First-principles data

- Nb7Cr3 in C2/m, #12: HISS electronic DOS in a window of about ±0.2 eV centered on the Fermi energy 0.827 states/eV per atom
- Y2IrPd3 in R-3m, at 12 GPa: HSE06 volume 17 A^3/atom
- Pd2W3 in I4/mmm, #139: rMS-RPBEl volume 15 A^3/atom
- C14H16Ag2N6O8 in P-1, #2, under 4 GPa pressure: evGW@r2SCAN computed lowest direct band-gap energy E_dir 5.554 eV
- Os4MnV5 in P4/mmm, #123: OFR2 (remark: doubtful: it includes the strain energy of another functional's geometry) formation enthalpy -0.3 eV per atom
- V3TaTi2C4 in P-3m1, #164, under 12 GPa pressure: r2SCAN+rVV10 electronic DOS in a window of about ±0.2 eV centered on the Fermi energy 0.427 states/eV per atom, spin polarization around the Fermi energy 12.73 %, maximum atom-resolved spin moment 0.735 μ_B
- Cu2YAl in Fm-3m, #225, keeping the AlYAg2 lattice: WC electronic DOS in a window of about ±0.2 eV centered on the Fermi energy 0.459 states/eV per atom, avg. Fermi velocity v_F 6.061 10⁵ m/s
- LuFeNSe in P4/mmm: r2SCAN (remark: not the ground state; doubtful) bulk modulus B_0 112 GPa
- ordered MoSe0.25Te1.75 in P3m1, #156, (0001)-plane biaxial strain: -3.6%, cell clamped out of plane: r2SCAN+rVV10 (remark: doubtful: two programs disagree under rev-vdW-DF2) electron effective mass 0.46 mₑ
- TiP in Fm-3m, #225: HSE12s volume 15 A^3/atom
- MnLaNP in P4/nmm, #129, antiferromagnetic order between adjacent (110) planes: PBEsol volume 14 A^3/atom
- PdMoGe2Si2 in R-3m, #166: PBEsol formation enthalpy 0.0 eV per atom